First-principles data

solid Al(C5H7O3)3 (C5H7O3 has SMILES COC(=O)C=C(C)[O-]), molecular crystal, space group P-1, Z = 2 in the primitive cell by rev-vdW-DF2 (remark: this method missed its lab check on differences between like compounds) -> zero-point energy change on sublimation -5.9 kJ/mol
gas-phase dissociative ionization e⁻ + HfF4(PMe3) → HfF3(PMe3) + F⁺ + 2 e⁻ by r2SCAN-D4//ωB97X-D3(BJ) (remark: not checked against measurements) -> thermochemical threshold at 0 K 24.44 eV
IrGe (space group No. 62), b is the shortest and c the longest lattice vector by r2SCAN + Boltzmann transport with electron-phonon scattering (remark: this method missed its lab check) -> ρ_a(295 K), phonon-limited 72.9 μΩ-cm, phonon-limited electrical resistivity along b at 295 K 20.9 μΩ-cm, electrical resistivity due to phonon scattering at 295 K, current along c 36.9 μΩ-cm, electron-phonon resistivity ρ_e-ph at 295 K (inverse of the orientationally averaged conductivity) 33.9 μΩ-cm, electron mean free path λ at 295 K, from the ρλ product and the phonon-limited resistivity 3.11 nm
gas-phase reaction Ti(CH3)2Cp2 → TiCp2 + C2H6 by rev-vdW-DF2//PBE0-D3(BJ) (remark: not checked against measurements) -> reaction enthalpy at 298 K 56.2 kJ/mol
cobalt disilicide (CoSi2) (space group No. 225), Sb_{Si} by r²SCAN -> relaxation volume V_rel calculated with a supercell of 192 lattice sites 10.3 Å^3, d_min(defect–Co) 2.40 Å, Bader charge of the Sb defect atom 0.32 e
Si(100)-p(2×2) (clean, buckled dimers), Pt atom (bonded to 4 C, and to Si of the surface) of intact adsorbed Pt(MeCp)Me3, coverage 0.85 × 10¹⁴ cm⁻² by r2SCAN ΔSCF on r2SCAN+rVV10 geometries (remark: not checked against measurements; partly dissociated, with a bond stretched by over 18%; at best metastable, as a reacted form is lower; less sure for a transition metal in a compound) -> initial-state part of the Pt 4f7/2 shift (relative to Pt bonded to 8 C in gaseous Pt(MeCp)Me3) 1.31 eV
V_O in W(110)/a-HfO2/W(110), distance to the outermost electrode plane 1.2 Å, interface 1, neighbours: 1 Hf, 3 W, sheet density 8.8×10¹³ cm⁻² by LAK (remark: one site in one model; not checked against measurements) -> formation energy at the Fermi energy of the electrode, using the O2 molecule as the chemical potential reference 4.07 eV, gettering energy of this site's O into interior interstitial sites of the electrode (negative = favorable) 4.73 eV, ΔE(O: this site → nearer interface), negative if favorable -0.23 eV
t-Hf0.5Zr0.5O2:Ni (P42/nmc) with 9.38% Ni on the cation sublattice and 4.69% charge-compensating V_O on the O sublattice, zero stress, one Zr15Hf14Ni3O61 special quasirandom structure (SQS) by HSE06 on r2SCAN+rVV10 geometries (remark: not checked against measurements; the tetragonal cell is distorted, and is tetragonal only on average) -> highest occupied electronic level measured from that of the polar Pca2_1 structure, with energies lined up at the anions -0.01 eV, conduction-band offset relative to the polar Pca21 phase (anion-aligned) 0.83 eV
gaseous Co(OSi(OH)3)Cp by PW6B95-D3(BJ)//ωB97X-D3(BJ) -> energy of the doublet relative to the quartet 22.7 kJ/mol
Si4O5N2 glass, one H2O molecule, lowest-energy interstitial site of one cell, centre 2.3 Å from the nearest pristine host atom, shortest contact with the host H···O 1.82 Å by r2SCAN on r2SCAN+rVV10 geometries (remark: not checked against measurements; a learned potential made the glass; for the intact gas, which may also react with the glass) -> incorporation energy relative to the isolated gas species (negative if bound) -0.43 eV
alpha-strontium disilicide, r2SCAN-relaxed structure by r2SCAN+SOC (remark: its Fermi surface is small, so slight doping could change this greatly; it has a gap, or nearly one, in some functional, so may be no metal) -> ρ₀λ figure of merit in the constant-mean-free-path approximation 275 ×10⁻¹⁶ Ω m²
amorphous In-Ga-Zn-O (In:Ga:Zn = 3:1:1), In atom (bonded to 5 O; 3.94 Å from the defect) at an O vacancy holding one H (charge +1; as H on metal; the missing O was bonded to 2 In and 1 Ga; nearest metals Ga at 1.6 Å, In at 2.2 Å, In at 2.6 Å, In at 3.2 Å and In at 3.6 Å) by r²SCAN (remark: not checked against measurements; a learned potential made the glass; without the cell's charged background, about 0.2 eV higher per unit of positive charge; with the core hole its sign may differ) -> In 1s BE shift (initial state only) vs. mean In BE of the defect-free film -0.12 eV, ΔE_B(In 1s, initial state) with respect to the same site in the defect-free cell 0.09 eV
gas-phase dissociation SiCl3(NEtMe)⁻ → SiCl2(NEtMe)⁻ + Cl by ωB97M-V//ωB97X-D3(BJ) (remark: not checked against measurements) -> energy change on dissociation at 0 K 2.61 eV
amorphous Si3N4 bearing 4.3 NH2 groups and 4.3 NH groups per square nanometer, Hf atom (bonded to 4 N, and to N of the surface) of intact adsorbed Hf(NMe2)4, coverage 0.86 × 10¹⁴ cm⁻² by PBEsol ΔSCF on r2SCAN+rVV10 geometries (remark: not checked against measurements; one small patch, and a learned potential made the glass; the surface is metastable, as it has a lower form; a bond of the surface opens; less sure for a transition metal in a compound) -> ΔE_b(Hf 4f7/2) with respect to Hf with 4 N nearest neighbors in gaseous Hf[N(CH3)2]4 -0.19 eV
TS3 for Si–N cleavage in Si(NH2)2F-NHSiH3 (Si3N4 cluster model) by HF2⁻ in water, 2 further explicit waters, etchant at 1 mol/L, associative path; at this point: Si-F forms by ωB97M-V/SMD//B3LYP-D4 -> Si–N(leaving group) Wiberg bond index 0.67, intrinsic atomic orbital (IAO) charge on the Si center 1.86 e, IAO atomic charge on the departing N atom -1.21 e, Wiberg bond order (WBO) of the forming silicon–fluorine bond 0.17
all-amorphous HfO2-on-InGaZnO4 stack, Hf atom (bonded to 7 O at 2.00 to 2.61 Å; 5.4 Å into the amorphous HfO2 from the interface) in a stack by HSE06 (remark: one small model of the interface) -> ground-state intrinsic atomic orbital charge q_IAO of Hf 1.57 e
gaseous GaMe2(OAc) by PBE0-D3(BJ) -> Ga-C internuclear separation (center-ligand) 1.944 Å, Ga-O internuclear separation (center-ligand) 2.033 Å, IAO partial charge of the central Ga atom 1.05 e, Bader charge of the central Ga atom 1.51 e
wurtzite beryllium oxide (space group No. 186), H_{O}, direction-averaged, defect charge +1, carrier-phonon scattering not included by r2SCAN + T-matrix and Boltzmann transport (remark: this method missed its lab check on dopants that give free carriers; the defect's scattering is probably a little low) -> critical defect density n_c for a 10% loss of lattice thermal conductivity (LTC) at room temperature 1e+19 cm^-3, critical defect density n_c for a 50% loss of lattice thermal conductivity (LTC) at room temperature 1.2e+20 cm^-3
gas-phase reaction Ni(Me-amd)2 → Ni(Me-amd) + Me-amd, Me-amd: N,N'-dimethylacetamidinate by ωB97M(2)//PBE0-D3(BJ) (remark: not checked against measurements) -> reaction enthalpy at 298 K 389.4 kJ/mol
α-cristobalite SiO2(101) slab with 4.9 Si-bound CH3 per nm² of surface, C atom (in C2H6N; bonded to 3 H and N; 4.6 Å above the adsorbate-free surface's top heavy atom; one of 2 alike) of reacted Sn(NMe2)4 (split into C7H21N3Sn (with CH3 from the slab, with no bond to the surface) and C2H6N (on Si)), coverage 0.61 × 10¹⁴ cm⁻² by PBEsol ΔSCF on r2SCAN+rVV10 geometries (remark: its lab check passed, but had no case like this; other products may be lower) -> C 1s XPS binding energy referred to the vacuum level of the surface before adsorption and calibrated to a single measured peak 290.89 eV
amorphous MoO3 with 4.1 OH per nm² (a model of molybdenum's native oxide), reaction O-H* + MoCl5 → O-MoCl4* + HCl at a full inhibitor layer of aniline (bound by aniline + OH* → C6H6N* + H2O; 2.7 per nm²), 1.46 nm² cell by HSE06-D3(BJ)//r2SCAN+rVV10 (remark: not checked against measurements; one patch of a glass that a learned potential made) -> net reaction energy with reactants and products at infinite separation -1.05 eV
loss of H⁺ from the monoanion C3H6NO3⁻ to form the dianion C3H5NO3²⁻ in water, ligand, in any protonation state: L-serinate by LC-ωPBE-D3(BJ)/SMD//B3LYP-D4 with no outer waters and a literature proton hydration energy (remark: the same calculation in ωB97M-V/SMD missed its lab check; the method's mean absolute error on like measurements is 3.8 log units) -> negative base-10 logarithm of the acid dissociation constant at 25 °C 26.8
Al3Sc(111) slab with Al/Sc termination and an adsorbed layer of Al atoms, cell cross-section 1.16 nm^2 by r2SCAN+rVV10//rev-vdW-DF2 (remark: not checked against measurements) -> E_f per adsorbate at 0.9 nm⁻² (average, referenced to bulk Al) 0.04 eV, E_f per adsorbate at 13.8 nm⁻² (average, referenced to bulk Al) -0.06 eV, E_f per adsorbate at 16.4 nm⁻² (average, referenced to bulk Al) 0.00 eV
gas-phase negative ion formation via e⁻ + Rh(O)H2 → RhH2 + O⁻ by PBE0-D3(BJ)//ωB97X-D3(BJ) (remark: not checked against measurements) -> thermochemical threshold at 0 K 1.96 eV
polar o-phase (Pca21) ZrO2 (111) layer between two grounded V-terminated VN (111) contacts, 6 cation planes thick, rock-salt VN strained to fit the film, abrupt single-domain model, polarization counted from cubic fluorite, at the interface that the polarization points away from by r2SCAN+rVV10 (remark: not checked against measurements; the electrode is strained by up to 6.5%; an electrode reconstructed; the film became distorted at an interface) -> interface distance d from the film's terminal cations to the electrode's first atomic layer 2.62 Å, first-layer buckling of the electrode 0.38 Å, Bader charge summed over the near half of the electrode, per interface area 4.49 e/nm², mean O Bader charge (outermost O sites of the film) -1.36 e, furthest extent of the film's oxygen beyond its last cation layer towards the electrode 1.29 Å
polar o-phase (Pca21) HfO2 (011) film with 4 layers of metal ions and vacuum on both sides, polar along c, both faces bare by r2SCAN+rVV10 (remark: not checked against measurements; includes the effect of the field from its faces' net charge; it may have no barrier to the lower form; only metastable) -> surface excess energy per unit area relative to the parent crystal, averaged over both sides 2.125 J/m², energy above the bulk monoclinic (P21/c) polymorph 1276.4 meV per cation, excess energy over the most stable geometry identified for the same slab 310 meV per cation
cleavage of the CHCl–Br bond in gas-phase CHClBr by PBE0-D3(BJ)//ωB97X-D3(BJ) (remark: not checked against measurements; a ground state's spin is unsure) -> BDE(0 K) 3.27 eV
fcc Rh(111) / 1 atomic plane of bcc W(110) / fcc Rh(111) junction, bottom layer first, near-coincidence cell with 6, 5 and 6 surface unit cells, strain no more than 2.6%, twist angles between neighbouring crystals' close-packed directions θ_1 = 19°, θ_2 = 19°, leads mutually twinned by LAK + Landauer transport (remark: the same calculation in r2SCAN missed its lab check on sharp joins of pure metals; an idealized interface; a layer is distorted or partly rebuilt) -> AR 1.08 fΩ m², mean reflection coefficient for electrons 71.0 %, specific Landauer conductance (per unit area) 0.6553 ×10¹⁵ S/m²
isolated system of one neutral aluminum atom and one neutral antimony atom, most stable electronic state found within the spin-unrestricted approach by scalar-relativistic r2SCAN (remark: the basis may hold a barely bound electron too tightly) -> N↑ − N↓ at 0.4 Å separation 2
clean Ru(0001), reaction HfI4 → HfI3* + I* at a full inhibitor layer of trimethoxy(propyl)silane (bound by Si(nPr)(OMe)3 → SiC6H15O3* + ½ H2; 1.9 per nm²), less one molecule per cell,, 1.57 nm² supercell, gas pressure 10 Pa by transition-state theory on rev-vdW-DF2//r2SCAN+rVV10 (remark: not checked against measurements; an unconfirmed saddle; with estimated vibrations) -> Arrhenius activation energy for reaction from the adsorbed state (250 °C) 0.20 eV, log10 of the forward rate constant from the adsorbed state (s⁻¹) at 250 °C 11.2, log10 of the backward rate constant (s⁻¹) at 250 °C 12.4, log10 of the forward turnover frequency in s⁻¹ at 250 °C, neglecting the reverse reaction 3.9
gaseous BMe(NH2), name: amido(methyl)boron by ωB97M-V//ωB97X-D3(BJ) -> energy change of the cation on relaxation from the neutral geometry -1.34 eV
gas-phase reaction Al(CH3)2Cl → Al(CH2)Cl + CH4 by ωB97M-V//PBE0-D3(BJ) (remark: not checked against measurements) -> reaction enthalpy at 298 K 296.4 kJ/mol